First-principles data

Within r2SCAN meta-GGA, InGaUO<sub>6</sub> (space group P312) is found to have a D<sub>calc</sub> of 7.90 g/cm^3, a formation energy with respect to competing phases of 60 meV atom⁻¹ and a cohesive energy (E<sub>coh</sub>) of 5.56 eV atom⁻¹.
Within r2SCAN meta-GGA, RbKPdP2 (space group Cmcm) is found to have a D<sub>calc</sub> of 3.59 g/cm^3, a formation energy with respect to competing phases of -12 meV atom⁻¹ and a cohesive energy (E<sub>coh</sub>) of 3.14 eV atom⁻¹.
Ag<sub>3</sub>HgVO<sub>4</sub> (space group P1) was studied in r2SCAN meta-GGA, where its D<sub>calc</sub> equals 7.67 g/cm^3, its formation energy with respect to competing phases equals -42 meV atom⁻¹ and its cohesive energy (E<sub>coh</sub>) equals 3.97 eV atom⁻¹.
Within r2SCAN meta-GGA, lithium tetrafluoroborate (space group I4<sub>1</sub>/a) is found to have a D<sub>calc</sub> of 2.42 g/cm^3, a formation energy with respect to competing phases of 39 meV atom⁻¹ and a cohesive energy (E<sub>coh</sub>) of 5.02 eV atom⁻¹. Measurements on LiBF4 (orthorhombic) find a density of 1.967 g/cm³.
Within r2SCAN+rVV10, rock-salt barium oxide (space group Fm-3m) is found to have a D<sub>calc</sub> of 6.06 g/cm^3 and a cohesive energy (E<sub>coh</sub>) of 5.37 eV atom⁻¹. Experiment gives it a density of 5.992 g/cm³ (rock salt, 298 K, X-ray density) and a cohesive energy of 5.12 eV per atom (atomization enthalpy at 298 K, from measured heats, thermochemical cycle).
Within GGA-PBEsol, TaH (space group P4/nmm) is found to have a D<sub>calc</sub> of 15.02 g/cm^3 and a total density of states (TDOS) at E<sub>F</sub> of 0.19 per eV per atom. In the lab, TaH (phase not stated) shows a density of 15.1 g/cm³ (298 K).
Within r2SCAN meta-GGA, orthorhombic calcium chloride (space group Pnnm) is found to have a D<sub>calc</sub> of 2.19 g/cm^3, a formation energy with respect to competing phases of -252 meV atom⁻¹ and a cohesive energy (E<sub>coh</sub>) of 4.30 eV atom⁻¹. As measured, CaCl2 (Pnnm) has a density of 2.15 g/cm³ (hydrophilite) and a cohesive energy of 1217.4 kJ/mol (298.15 K, enthalpy of atomisation at 298 K).
SrAuH (space group P4/nmm) was studied in r2SCAN meta-GGA, where its D<sub>calc</sub> equals 7.74 g/cm^3 and its cohesive energy (E<sub>coh</sub>) equals 3.17 eV atom⁻¹.
Within r2SCAN meta-GGA, Be<sub>7</sub>TaO<sub>9</sub>F (space group P222<sub>1</sub>) is found to have a D<sub>calc</sub> of 4.67 g/cm^3 and a cohesive energy (E<sub>coh</sub>) of 6.41 eV atom⁻¹.
NaCuS (space group Pnma) was studied in r2SCAN+rVV10, where its D<sub>calc</sub> equals 4.20 g/cm^3, its formation energy with respect to competing phases equals 61 meV atom⁻¹ and its cohesive energy (E<sub>coh</sub>) equals 3.52 eV atom⁻¹.
Within r2SCAN meta-GGA, Lu<sub>3</sub>B<sub>2</sub>N<sub>2</sub> (space group R-3m) is found to have a D<sub>calc</sub> of 11.05 g/cm^3, a formation energy with respect to competing phases of 44 meV atom⁻¹, a cohesive energy (E<sub>coh</sub>) of 6.46 eV atom⁻¹ and a total density of states (TDOS) at E<sub>F</sub> of 0.14 per eV per atom.
NaAsSe<sub>2</sub> (space group P2/c) was studied in r2SCAN meta-GGA, where its D<sub>calc</sub> equals 4.34 g/cm^3 and its cohesive energy (E<sub>coh</sub>) equals 2.83 eV atom⁻¹.
Within r2SCAN meta-GGA, Pb<sub>2</sub>TmSbO<sub>6</sub> (space group R-3) is found to have a D<sub>calc</sub> of 9.46 g/cm^3 and a formation energy with respect to competing phases of 24 meV atom⁻¹.
Sr2Mg7P (space group P-3) was studied in r2SCAN meta-GGA, where its D<sub>calc</sub> equals 2.24 g/cm^3, its formation energy with respect to competing phases equals 62 meV atom⁻¹, its cohesive energy (E<sub>coh</sub>) equals 2.19 eV atom⁻¹ and its total density of states (TDOS) at E<sub>F</sub> equals 0.35 per eV per atom.
Within r2SCAN meta-GGA, WReB (space group Ima2) is found to have a D<sub>calc</sub> of 17.77 g/cm^3, a cohesive energy (E<sub>coh</sub>) of 7.50 eV atom⁻¹ and a total density of states (TDOS) at E<sub>F</sub> of 0.479 per eV per atom.
Within r2SCAN meta-GGA, rhombohedral bismuth ferrite is found to have a D<sub>calc</sub> of 8.34 g/cm^3, a formation energy with respect to competing phases of 8 meV atom⁻¹ and a cohesive energy (E<sub>coh</sub>) of 4.57 eV atom⁻¹. Measurements on BiFeO3 (R3c) find a density of 8.33 g/cm³ (rhombohedral R3c, powder, X-ray density, XRD Rietveld).
SrAg (space group Cmcm) was studied in r2SCAN meta-GGA, where its D<sub>calc</sub> equals 5.13 g/cm^3, its formation energy with respect to competing phases equals -34 meV atom⁻¹, its cohesive energy (E<sub>coh</sub>) equals 2.62 eV atom⁻¹ and its total density of states (TDOS) at E<sub>F</sub> equals 0.61 per eV per atom. When SrAg (orthorhombic, Pnma) is measured, the density is 5.13 g/cm³ (X-ray diffraction).
Within r2SCAN meta-GGA, LuRu<sub>2</sub>Si<sub>2</sub> (space group I4/mmm) is found to have a D<sub>calc</sub> of 8.93 g/cm^3, a formation energy with respect to competing phases of -110 meV atom⁻¹, a cohesive energy (E<sub>coh</sub>) of 6.18 eV atom⁻¹ and a total density of states (TDOS) at E<sub>F</sub> of 0.43 per eV per atom.
CuGaSi<sub>2</sub>As<sub>4</sub> (space group Pc) was studied in r2SCAN meta-GGA, where its D<sub>calc</sub> equals 4.83 g/cm^3 and its cohesive energy (E<sub>coh</sub>) equals 3.64 eV atom⁻¹.
Within r2SCAN meta-GGA, rock-salt lanthanum nitride is found to have a D<sub>calc</sub> of 6.80 g/cm^3 and a cohesive energy (E<sub>coh</sub>) of 5.88 eV atom⁻¹. Experimentally, it has a density of 6.73 g/cm³ and a cohesive energy of 1205 kJ/mol (heats of formation).
Sc2TcIn (space group Fm-3m) was studied in DFT-LDA, where its D<sub>calc</sub> equals 6.97 g/cm^3 and its total density of states (TDOS) at E<sub>F</sub> equals 0.49 per eV per atom.
Within r2SCAN meta-GGA, K<sub>2</sub>LiCuF<sub>6</sub> (space group Fm-3m) is found to have a D<sub>calc</sub> of 3.54 g/cm^3, a formation energy with respect to competing phases of -40 meV atom⁻¹ and a cohesive energy (E<sub>coh</sub>) of 3.88 eV atom⁻¹.
Tl<sub>4</sub>SnS<sub>3</sub> (space group I4/mcm) was studied in r2SCAN+rVV10, where its D<sub>calc</sub> equals 8.31 g/cm^3, its formation energy with respect to competing phases equals 89 meV atom⁻¹, its cohesive energy (E<sub>coh</sub>) equals 3.12 eV atom⁻¹ and its total density of states (TDOS) at E<sub>F</sub> equals 0.00 per eV per atom. Experiment gives Tl4SnS3 (tetragonal, P4/ncc) a density of 7.84 g/cm³.
LiLu<sub>3</sub>O<sub>4</sub> (space group Pm-3m) was studied in r2SCAN meta-GGA, where its D<sub>calc</sub> equals 10.38 g/cm^3, its formation energy with respect to competing phases equals 217 meV atom⁻¹, its cohesive energy (E<sub>coh</sub>) equals 6.24 eV atom⁻¹ and its total density of states (TDOS) at E<sub>F</sub> equals 0.18 per eV per atom.